Formula	Case	Theory	Remark	Bond length d(Cl-B) [Å]	Smallest hydrogen–acceptor separation in hydrogen bonds donated to this atom by oxygen [Å]	z coordinate relative to the highest non-hydrogen atom of the slab without adsorbate [Å]
AlN(0001) with its top Al layer fully capped by OH and H2O in a 3:1 ratio	Cl atom (bonded to B; accepting 2 H bonds from O; one of 3 alike) of intact adsorbed BCl3, 1.00 nm⁻² coverage	r2SCAN+rVV10	the slab has an unscreened polarization field; the surface is metastable, as it has a lower form; a bond of the surface opens	1.91	2.15	2.2